Simulation summary

Task: estimate the DFT (r2SCAN) result for fluorine interstitial defect in a-In-Zn-O, In/Zn = 1/1 (at a site where it rests at charge -1 as a fluoride ion, with F bonded to Zn at 2.15 Å, In at 2.17 Å, Zn at 2.29 Å, Zn at 2.42 Å, Fermi level at the conduction band minimum, against ½F2) (remark: a learned potential made the glass; not checked against measurements; one site in one model).
Answer: energy of formation for charge state -1 -2.79 eV

Task: estimate the HSE06 on r2SCAN geometries result for an O atom (bonded to 1 In, 1 Ga and 1 Zn; 2.81 Å from the defect) at an O vacancy (charge +2; the missing O was bonded to 1 Ga and 2 Zn; nearest metals Zn at 2.2 Å, Ga at 2.5 Å, Zn at 2.8 Å, Ga at 3.1 Å and Ga at 3.5 Å) in InGaZnO4 in the amorphous phase (remark: such values missed their lab check; a learned potential made the glass).
Answer: ¹⁷O NMR quadrupolar coupling parameter C_Q 2.89 MHz

Q: What does transition-state theory on r2SCAN+rVV10 give for the reaction H2(g) + Br* → H* + HBr(g) (exchange with a surface group; the two bonds swap partners) at a surface Si atom on Si(111)-Br surface (cell cross-section 1.15 nm² parallel to the surface) (remark: not checked against measurements; a higher saddle may lie on the way)?
A: The log10 of the rate in s⁻¹ per unoccupied site for gas-phase reactant at 1 Torr crossing the barrier at 400 °C is -12.7, the log10 of the rate in s⁻¹ per unoccupied site for gas-phase reactant at 1 Torr crossing the barrier at 600 °C is -8.9, the log10 of the rate in s⁻¹ per unoccupied site for gas-phase reactant at 1 Torr crossing the barrier at 800 °C is -6.5 and the log10 of the rate in s⁻¹ per unoccupied site for gas-phase reactant at 1 Torr crossing the barrier at 1000 °C is -4.8.

Q: What does hybrid DFT (HSE06) give for a Ga atom (bonded to 4 As at 2.49 Å; 2.2 Å into the In0.5Ga0.5As from the interface) in a stack of commensurately strained In0.5Al0.5As on (001) In0.5Ga0.5As (remark: one small model of the interface; the alloy is an ordered stand-in)?
A: The IAO partial charge on Ga in the ground state is 0.11 e.

Q: What does r2SCAN+rVV10 give for the reaction Si-C + NH3 → Si-NH2 + H-C of one molecule with one Si-C bond in a-SiCN:H (39 at.% H, Si36N22C28H54) (in the reacted structure, from one site chosen for its low-lying saddle point, scissile bond 1.92 Å, target Si with a first shell of 2 N and 2 C, leaving C with 1 H and 3 Si at 93°, 102° and 146° to the scissile bond) (remark: the glass is a bond-switching model)?
A: The internuclear distance r between the attacked silicon and the leaving carbon is 3.07 Å, the Si(attacked)–N(molecule) distance is 1.73 Å, the interatomic distance between the reacting molecule's N and the migrating H is 3.76 Å and the internuclear distance r from the migrating H to the leaving-group C is 1.09 Å.

Task: estimate the harmonic transition-state theory on optB88-vdW//rev-vdW-DF2 result for the Langmuir–Hinshelwood step TaCl4(ad) + Al(CH3CH(CH2)CH3)3Cl(ad) → Ta(CH3CH(CH2)CH3)Cl4(ad) + Al(CH3CH(CH2)CH3)2Cl(ad) on Al-terminated Al3Ta(110) (remark: the same calculation in rev-vdW-DF2 missed its lab check on barriers; a pose with a barely broken bond is lower; the surface itself rearranges).
Answer: log10 of the reverse reaction rate per site in s⁻¹ at unit coverages and 300 °C -0.7

Task: estimate the HSE06 on r2SCAN geometries result for an O atom (bonded to 4 In; 3.74 Å from the defect) at interstitial H (charge -1; as a hydroxyl; nearest metals In at 2.6 Å, Ga at 2.6 Å, Ga at 2.8 Å, In at 2.8 Å and In at 3.1 Å) in amorphous oxide with a metal composition of In:Ga:Zn = 10:1:1 (remark: such values missed their lab check; a learned potential made the glass; it may ionize in a larger cell; metals trap two of the electrons, and in HSE06 such forms are almost never as stable as charge +1; includes a lasting rearrangement of the glass; the sign means little, as η is near 1).
Answer: ¹⁷O NMR quadrupolar coupling parameter C_Q 1.69 MHz

Task: estimate the hybrid DFT (HSE06) result for V_O near the a-HfO2/a-Al2O3 interface (z = 5.1 Å into a-Al2O3 (z = 0 at interface 2), bonding neighbors: 3 Al) (remark: one site in one model; a metastable level; not converged with the cell's size; this method missed its lab check; includes rebonding).
Answer: energy of the vertical +1 → 0 charge transition level measured from the valence band edge of amorphous HfO2 4.77 eV, relaxation energy after the vertical transition from charge +1 to 0 1.48 eV, energy of the vertical 0 → +1 charge transition level measured from the valence band edge of amorphous HfO2 1.46 eV, relaxation energy after the vertical transition from charge 0 to +1 1.83 eV and 1D configuration coordinate offset ΔQ, charge states +1/0 11.8 amu^½ Å

Q: What does rev-vdW-DF2 give for CHCCHC adsorbed on Ru(0001) (remark: this method missed its lab check)?
A: The ΔE_form (ref. CH4(g) and H2(g)) is 3.69 eV.

Task: estimate the rev-vdW-DF2//r2SCAN+rVV10 result for the reaction RuCp2 → C10H9Ru* + H* (by C-H scission, with the H going to the surface's N; RuCp2 = bis(cyclopentadienyl)ruthenium) on bare TiN(100) (1.16 nm² cell) (remark: r2SCAN+rVV10 missed its lab check on barriers).
Answer: activation barrier relative to the adsorbed state 1.03 eV and saddle-point energy relative to the isolated reactants 0.42 eV

Task: estimate the ωB97M-V/SMD//B3LYP-D4 result for the aqueous cleavage of the Si-N bond of Si(NHSiH3)F2-NHSiH3 (a cluster model of silicon nitride) by acid hydrolysis with H3O⁺ (3 further explicit waters, etchant at 1 mol/L, associative path) (remark: this method missed its lab check).
Answer: electronic energy of the post-reaction complex with respect to the separated reactants -123.0 kJ/mol

Task: estimate the RPBE//rev-vdW-DF2 result for the reaction CH3OH* → CH3O* + H* on Ru/Si-terminated CsCl-type RuSi(110).
Answer: activation energy from the adsorbed reactant 0.75 eV and transition-state energy relative to the gas-phase reactant 0.73 eV

Task: estimate the DD-PBE0 on HSE06 geometries result for arsenic incorporated on the oxygen sublattice in beta-Ga2O3 (charge +2, spin 1/2, on the O site with 3 Ga at a mean 1.91 Å, about C1 symmetry, nucleus: O with 1 As at 1.83 Å and 2 Ga at 1.93 to 2.13 Å, 1.83 Å from the atom with the most spin) (remark: this charge is never the stable one).
Answer: ¹⁷O isotropic hyperfine coupling constant -6.13 MHz, A_dip(¹⁷O) (A∥ = A_iso + 2A_dip) -9.85 MHz, ¹⁷O quadrupole coupling constant -6.46 MHz and spin-up minus spin-down electron count in the atom's Voronoi cell 0.049 electrons

Task: estimate the harmonic transition-state theory on RPBE//rev-vdW-DF2 result for the elementary step SiHOCH(CH2N(CH3)2)(CH3)* → dmap* + SiH* on NiSi(111) with Ni/Si termination (dmap: 1-dimethylamino-2-propoxide) (remark: the surface itself rearranges; the saddle has no imaginary mode on a rigid slab; the barrier may be too low, as DFT didn't follow the whole path).
Answer: log₁₀ of the forward rate constant k_f (s⁻¹) at 200 °C 12.3, log₁₀ of the forward rate constant k_f (s⁻¹) at 300 °C 12.4 and log₁₀ of the forward rate constant k_f (s⁻¹) at 400 °C 12.4

Q: What does PBEsol on HSE06 geometries give for a vacancy of N next to interstitial H in Si2N2O [Cmc21] (charge -1, spin 1/2, about C1 symmetry, nucleus: Si with 1 O at 1.68 Å, 2 N at 1.78 to 1.80 Å and 1 Si at 2.52 Å, 2.69 Å from the atom with the most spin) (remark: this charge is never the stable one)?
A: The spin-up minus spin-down electron count in the atom's Voronoi cell is 0.179 electrons.

Q: What does PBE0-D3(BJ)//ωB97X-D3(BJ) give for gaseous NbMe3 (name: trimethylniobium) (remark: not checked against measurements)?
A: The IE_v is 6.93 eV, the first adiabatic ionization energy is 6.36 eV, the electron affinity (vertical) is 0.47 eV, the adiabatic electron affinity is 0.72 eV and the anion VDE is 0.96 eV.

Task: estimate the B2GP-PLYP-D3(BJ)//ωB97X-D3(BJ) result for the gas-phase ion-pair formation e⁻ + CoEt(CO)3 → CoEt(CO)2⁻ (rearranged) + CO⁺ + e⁻ (remark: not checked against measurements; the double hybrid and the other functionals disagree).
Answer: thermochemical threshold at 0 K 16.15 eV

Q: What does rev-vdW-DF2 on r2SCAN+rVV10 geometries give for Ir/1H-WS2 monolayer with one upper-face S monovacancy (one Ir atom, no substrate) (remark: not checked against measurements; from below, a trap on the path costs more to leave)?
A: The through-sheet diffusion barrier from above, starting at the landing site is 4.79 eV and the activation energy for passing through the sheet from below, starting from the landing site is 2.28 eV.

Q: What does LAK + Boltzmann transport with a constant relaxation time give for La2Ni2In [#127] (crystal structure from r2SCAN) (remark: the same calculation in r2SCAN missed its lab check on Hall coefficients for a constant mean free path; the mean Hall coefficient's sign depends on the scattering that is assumed)?
A: The normal Hall coefficient at 295 K (low field along a, negative for n-type conduction) is 0.566 ×10⁻¹⁰ m³/C, the initial slope dρ_H/dB of the ordinary Hall resistivity at 295 K for B ∥ c (negative if electron-like) is -0.285 ×10⁻¹⁰ m³/C and the direction-averaged ordinary low-field Hall coefficient R_H at 295 K (negative for electrons) is 0.282 ×10⁻¹⁰ m³/C.

Task: estimate the rev-vdW-DF2 result for the reaction Co(Me-amd)2* + H* → Co(Me-amd)* + HMe-amd* on Al/Co-terminated CoAl(110) (HMe-amd: N,N'-dimethylacetamidine, Me-amd: N,N'-dimethylacetamidinate) (remark: this method missed its lab check; the saddle has no imaginary mode on a rigid slab; the program warned about an electronic state; the saddle is only one stage's, and another may be higher; DFT didn't follow the whole path).
Answer: E_act vs. separately adsorbed reactants 2.00 eV

Q: What does ωB97M-V without VV10//ωB97X-D3(BJ) give for gaseous ZrMe2 (name: dimethylzirconium) (remark: a ground state's spin is unsure)?
A: The permanent dipole moment (PDM) is 1.49 D.

Task: estimate the HSE06 ΔSCF on r2SCAN+rVV10 geometries result for a Cl atom (in Cl2Si; bonded to Si; one of 2 alike) of the adsorbed product of the step O-H* + O-SiCl3* → (O)2SiCl2* + HCl (earlier: SiCl4 binds at O-H and loses Cl as HCl) on OH-terminated amorphous SiO2 (4.1 OH nm⁻²) (at a coverage of 0.69/nm²) (remark: its lab check passed, but had no case like this; one small patch, and a learned potential made the glass; the surface is metastable, as it has a lower form; the product may have lower forms).
Answer: Cl 2p3/2 core-electron binding energy (CEBE) from the adsorbate-free substrate's vacuum level on a scale anchored to one measured line 206.16 eV

Task: estimate the PBE0-D3(BJ)//ωB97X-D3(BJ) result for dissociative electron attachment to gas-phase TaOI2 yielding O⁻ and TaI2 (remark: not checked against measurements; a ground state's spin is unsure).
Answer: thermochemical threshold at 0 K 6.59 eV

Task: estimate the transition-state theory on r2SCAN on r2SCAN+rVV10 geometries result for one H2 molecule in a-SiO2 with OH:Si = 1:6 (Si36O75H6 cell) (remark: not checked against measurements; the glass is a bond-switching model; uncertain by an order of magnitude or more; a real film may be far more permeable).
Answer: log10 P (P in mol m⁻¹ s⁻¹ Pa⁻¹, dilute gas, 25 °C, median of 5 cells) -21.5, log10 P (P in mol m⁻¹ s⁻¹ Pa⁻¹, dilute gas, 200 °C, median of 5 cells) -18.5 and log10 P (P in mol m⁻¹ s⁻¹ Pa⁻¹, dilute gas, 400 °C, median of 5 cells) -16.9

Q: What does HSE06-D3(BJ)//r2SCAN+rVV10 give for the reaction Ge2H6(g) → GeH3* + GeH3* (dissociative adsorption; the two halves go to facing atoms of two dimer rows) at whichever two nearby dimer atoms give the lowest path (bare Ge and bare Ge) on clean Ge(001)-2×1, strained by −3.0% in its plane (2.41 nm² cell) (remark: r2SCAN+rVV10 missed its lab check on barriers)?
A: The E_a from the adsorbed state is 0.61 eV, the energy of the transition state above the separated reactants is -0.19 eV, the energy barrier of the reverse step is 1.45 eV and the overall barrier height, largest energy difference between any state and a later, higher one is 0.61 eV.

Q: What does scalar-relativistic MP2 give for the isolated neutral Na–In diatomic system (spin-polarized (unrestricted), lowest state found) (remark: unlike r2SCAN's)?
A: The net number of unpaired spins at a separation of 2.6 Å is 0.00.

Task: estimate the B2GP-PLYP-D3(BJ)//ωB97X-D3(BJ) result for ion-pair production in the gas phase (e + Co(CO)(NO)(PF3) → Co(CO)(PF3)⁺ + NO⁻ + e) (remark: not checked against measurements).
Answer: thermochemical threshold at 0 K 8.28 eV

Q: What does optB88-vdW//rev-vdW-DF2 give for layer of F adatoms on the Al-terminated (100) surface of RuAl (1.07 nm² of surface per periodic cell) (remark: not checked against measurements; the surface itself rearranges; may be far too high, as forms that rebuild the surface were set aside)?
A: The average formation energy per adsorbed species at 20.5 per square nanometre, relative to F2 in the gas phase is -4.01 eV, the average formation energy per adsorbed species at 21.4 per square nanometre, relative to F2 in the gas phase is -3.93 eV and the average formation energy per adsorbed species at 22.3 per square nanometre, relative to F2 in the gas phase is -3.85 eV.

Q: What does transition-state theory on optB88-vdW//r2SCAN+rVV10 (no better than guessing on published processes) give for the initial uptake of Mo(CO)6 after the inhibitor hexafluoroacetylacetone (enol) (100 Pa; a layer with a one-molecule gap in each cell wherever it stays) on uncovered Mo(110) vs. NH2/NH-terminated amorphous Si3N4 (4.3 and 4.3 per nm² respectively) (precursor pressure of 10 Pa) (remark: r2SCAN+rVV10 missed its lab check on sticking probabilities; first steps on ideal surfaces, not a film's selectivity; one patch of a glass that a learned potential made; the slab has a lower form; this approach missed its lab check on selectivity; uptake on Mo(110) is rough)?
A: The log10 of the Mo(110)/Si3N4 uptake rate ratio at 150 °C is 11.5, the log10 of the Mo(110)/Si3N4 uptake rate ratio at 250 °C is 9.2 and the log10 of the Mo(110)/Si3N4 uptake rate ratio at 350 °C is 7.4.

Q: What does hybrid DFT (HSE06) give for interstitial Pt in α-Si3N4 [P31c] (remark: a lower state may be missing; this method missed its lab check on levels)?
A: The zero-phonon line energy E_ZPL for capture of an electron by the defect with charge +1 is 3.95 eV, the d_FC (electron capture, initial charge state +1) is 1.01 eV, the average phonon energy for electron capture in charge state +1 is 67 meV, the classical ΔE_b for nonradiative electron capture at charge +1 is 2.13 eV, the PL peak position for radiative electron capture by the +1 charge state is 2.94 eV and the PL FWHM (300 K, electron capture, initial charge +1) is 0.66 eV.

Q: What does ωB97M-V//PBE0-D3(BJ) give for the gas-phase reaction PMe3 + NH3 → PMe2(NH2) + CH4 (remark: not checked against measurements; the barrier from the reactants' complex may be much higher)?
A: The enthalpy of activation, ΔH‡, at T = 298 K for a single step, with separated reactants as the zero of enthalpy is 284.5 kJ/mol, the Gibbs free energy of activation at 298 K and 1 bar (one step, relative to separated reactants) is 324 kJ/mol, the Gibbs free energy of activation at 500 K and 1 bar (one step, relative to separated reactants) is 352 kJ/mol and the Gibbs free energy of activation at 700 K and 1 bar (one step, relative to separated reactants) is 378 kJ/mol.

Task: estimate the PBE0-D3(BJ)//ωB97X-D3(BJ) result for the gas-phase dissociative ionization e⁻ + Ru(CO)4(N2) → Ru(CO)3(N2) + CO⁺ + 2 e⁻ (remark: not checked against measurements).
Answer: thermochemical threshold at 0 K 15.23 eV